Computed values

compound, space group, functional, E(VB) − E(VB−1) [eV]
Rb2PtC2, P-3m1, r2SCAN meta-GGA, 0.00